Calculated properties

formula & case & theory & remark & enthalpy at 298 K relative to the separated reactants [kJ/mol] \\
\hline
the reactant complex of the gas-phase oxidative addition Rh(C2H4)2(acac) + PH3 → RhH(C2H4)2(acac)(PH2) & singlet; acac: acetylacetonate & r2SCAN-D4//ωB97X-D3(BJ) & not checked against measurements & -59.4 \\
an intermediate of the gas-phase ligand exchange Ga(C2H5)2F + Zn(C2H5)2 → Ga(C2H5)3 + Zn(C2H5)F & singlet, with both the old and the new bonds & PBE0-D3(BJ)//ωB97X-D3(BJ) & not checked against measurements & -65.0 \\